When AuIn3Sb4 in I-42m, no. 121 is calculated with PBEsol, the density of states within about 0.2 eV of the Fermi level is 0.506 states/eV per atom, the elastic constant C11 is 46.29 GPa, the elastic constant C12 is 46.69 GPa, the elastic constant C13 is 42.83 GPa, the elastic constant C33 is 59.23 GPa and the elastic constant C44 is 12.63 GPa.